crystal & space group & system & theory & result \\
\hline
Mn$_{2}$Co$_{2}$HfZrSi$_{4}$ & C222 & - & r2SCAN & average DOS within approximately ±0.4 eV of the Fermi level 0.722 states/eV per atom; ω$_{max}$(Γ) of the simulation cell 481.0 1/cm \\
NbSnS$_{4}$ & P2/m & - & optB88-vdW & average DOS within approximately ±0.4 eV of the Fermi level 0.360 states/eV per atom; ω$_{max}$(Γ) of the simulation cell 327.2 1/cm \\
La$_{2}$Co$_{8}$AlGa & Immm & - & optB88-vdW & average DOS within approximately ±0.4 eV of the Fermi level 1.361 states/eV per atom; spin polarization near the Fermi level -56.25 %; largest atomic spin magnetic moment 1.195 Bohr magnetons \\
Sn5GeSi3C3 & Cm & +2% biaxial strain in the (010) plane, other dimensions held & PBEsol+D3(BJ) & average DOS within approximately ±0.4 eV of the Fermi level 0.133 states/eV per atom \\